orthorhombic PbZrO3 | r2SCAN | magnetic moment 0.00 μB/atom
MgNi2Ga in #225 | r2SCAN | ρ 7.03 g cm⁻³ | energy relative to competing phases 41 meV atom⁻¹ | atomisation energy per atom 3.76 eV per atom | electronic DOS g(EF) 0.56 per eV per atom